InSnBr3 [R-3] was studied in MACE-MPA-0 (machine-learned potential), where its energy of formation equals -0.9 eV per atom.
Within PBEsol, the (11-20) surface of Sc4Ag2CuAl [R-3m] (9.5 Å film) is found to have a work function of 3.7 eV.